Task: estimate the Boltzmann transport at a constant relaxation time (r2SCAN's bands fitted to HSE06's, with spin-orbit coupling) result for trigonal Mg5CaSb4 [P-3m1, #164] (temperature: 900, bands: hse06, doping: 19).
Answer: thermoelectric power from the band structure alone for 10¹⁹ holes/cm³ at 900 K 317 μV/K, transport effective mass at a hole density of 10¹⁹ cm⁻³ and 900 K 0.46 m_0, N_v*K* (p-type, 10¹⁹ cm⁻³, 900 K) 1.0, p-type power factor maximised over carrier concentration at 900 K for a 10 fs scattering time 14.4 μW/(cm K²), p-type PF_max (best axis, 900 K, τ = 10 fs) 20.0 μW/(cm K²) and p-type PF_best/PF_worst at 900 K and the optimal doping for the best axis 17.9

Task: estimate the Boltzmann transport at a constant relaxation time (r2SCAN's bands fitted to HSE06's, with spin-orbit coupling) result for orthorhombic ordered Mg0.75Zn0.25Se [Pmn21, #31] (temperature: 900, bands: hse06, doping: 19).
Answer: thermoelectric power from the band structure alone for 10¹⁹ holes/cm³ at 900 K 510 μV/K, transport effective mass at a hole density of 10¹⁹ cm⁻³ and 900 K 1.53 m_0, N_v*K* (p-type, 10¹⁹ cm⁻³, 900 K) 1.2, p-type power factor maximised over carrier concentration at 900 K for a 10 fs scattering time 29.6 μW/(cm K²), p-type PF_max (best axis, 900 K, τ = 10 fs) 38.4 μW/(cm K²) and p-type PF_best/PF_worst at 900 K and the optimal doping for the best axis 1.7

Task: estimate the Boltzmann transport at a constant relaxation time (r2SCAN's bands fitted to HSE06's, with spin-orbit coupling) result for orthorhombic Zn3Te2Se [Imm2, #44] (temperature: 900, bands: hse06, doping: 19).
Answer: thermoelectric power from the band structure alone for 10¹⁹ holes/cm³ at 900 K 417 μV/K, transport effective mass at a hole density of 10¹⁹ cm⁻³ and 900 K 0.59 m_0, N_v*K* (p-type, 10¹⁹ cm⁻³, 900 K) 1.8, p-type power factor maximised over carrier concentration at 900 K for a 10 fs scattering time 35.8 μW/(cm K²), p-type PF_max (best axis, 900 K, τ = 10 fs) 50.8 μW/(cm K²) and p-type PF_best/PF_worst at 900 K and the optimal doping for the best axis 2.1

Task: estimate the Boltzmann transport at a constant relaxation time (r2SCAN's bands fitted to HSE06's, with spin-orbit coupling) result for LiBO2 [I-42d] (temperature: 900, bands: hse06, doping: 19).
Answer: thermoelectric power from the band structure alone for 10¹⁹ holes/cm³ at 900 K 674 μV/K, transport effective mass at a hole density of 10¹⁹ cm⁻³ and 900 K 2.99 m_0, N_v*K* (p-type, 10¹⁹ cm⁻³, 900 K) 3.0, p-type power factor maximised over carrier concentration at 900 K for a 10 fs scattering time 71.9 μW/(cm K²), p-type PF_max (best axis, 900 K, τ = 10 fs) 76.8 μW/(cm K²) and p-type PF_best/PF_worst at 900 K and the optimal doping for the best axis 1.1

Task: estimate the Boltzmann transport at a constant relaxation time (r2SCAN's bands fitted to HSE06's, with spin-orbit coupling) result for chalcopyrite silver gallium ditelluride (temperature: 900, bands: hse06, doping: 19).
Answer: thermoelectric power from the band structure alone for 10¹⁹ holes/cm³ at 900 K 399 μV/K, transport effective mass at a hole density of 10¹⁹ cm⁻³ and 900 K 0.54 m_0, N_v*K* (p-type, 10¹⁹ cm⁻³, 900 K) 1.6, p-type power factor maximised over carrier concentration at 900 K for a 10 fs scattering time 28.8 μW/(cm K²), p-type PF_max (best axis, 900 K, τ = 10 fs) 32.6 μW/(cm K²) and p-type PF_best/PF_worst at 900 K and the optimal doping for the best axis 1.3

Task: estimate the Boltzmann transport at a constant relaxation time (r2SCAN's bands fitted to HSE06's, with spin-orbit coupling) result for perovskite BiSrO3 (temperature: 900, bands: hse06, doping: 19).
Answer: thermoelectric power from the band structure alone for 10¹⁹ holes/cm³ at 900 K 539 μV/K, transport effective mass at a hole density of 10¹⁹ cm⁻³ and 900 K 0.93 m_0, N_v*K* (p-type, 10¹⁹ cm⁻³, 900 K) 3.6, p-type power factor maximised over carrier concentration at 900 K for a 10 fs scattering time 62.6 μW/(cm K²), p-type PF_max (best axis, 900 K, τ = 10 fs) 76.4 μW/(cm K²) and p-type PF_best/PF_worst at 900 K and the optimal doping for the best axis 1.4

Q: What does Boltzmann transport at a constant relaxation time (r2SCAN's bands fitted to HSE06's, with spin-orbit coupling) give for monoclinic In4P6S18 [P21/c, #14] (temperature: 900, bands: hse06, doping: 19)?
A: The thermoelectric power from the band structure alone for 10¹⁹ holes/cm³ at 900 K is 503 μV/K, the transport effective mass at a hole density of 10¹⁹ cm⁻³ and 900 K is 2.18 m_0, the N_v*K* (p-type, 10¹⁹ cm⁻³, 900 K) is 0.7, the p-type power factor maximised over carrier concentration at 900 K for a 10 fs scattering time is 15.9 μW/(cm K²), the p-type PF_max (best axis, 900 K, τ = 10 fs) is 29.7 μW/(cm K²) and the p-type PF_best/PF_worst at 900 K and the optimal doping for the best axis is 6.8.

Task: estimate the Boltzmann transport at a constant relaxation time (r2SCAN's bands fitted to HSE06's, with spin-orbit coupling) result for orthorhombic ordered ZnTe0.8S0.2 [Imm2, #44] (temperature: 900, bands: hse06, doping: 19).
Answer: thermoelectric power from the band structure alone for 10¹⁹ holes/cm³ at 900 K 376 μV/K, transport effective mass at a hole density of 10¹⁹ cm⁻³ and 900 K 0.55 m_0, N_v*K* (p-type, 10¹⁹ cm⁻³, 900 K) 1.2, p-type power factor maximised over carrier concentration at 900 K for a 10 fs scattering time 16.8 μW/(cm K²), p-type PF_max (best axis, 900 K, τ = 10 fs) 30.0 μW/(cm K²) and p-type PF_best/PF_worst at 900 K and the optimal doping for the best axis 6.3